Computed values

AgCuAl2Te4 (I-42m) / DFT (r2SCAN) / CBM effective mass: 0.14 m0
CaZn2TeO6 (R3) / hybrid DFT (HSE06) / CBM effective mass: 0.33 m0
SiSbTe3 (R-3) / rev-vdW-DF2 / CBM effective mass: 0.10 m0
Sr4SbAsBr2 (I-4m2) / vdW-DF2 / CBM effective mass: 0.19 m0
LiScPdSn (F-43m) / DFT (r2SCAN) (remark: doubtful) / CBM effective mass: 1.03 m0
Rb2Ga2As2O (C2/m) / hybrid DFT (HSE06) / CBM effective mass: 0.27 m0
Cd2Zn2S3Se (R3m) / DFT (r2SCAN) / CBM effective mass: 0.16 m0
ZnP2 (Pna21) / DFT-PBEsol / CBM effective mass: 0.48 m0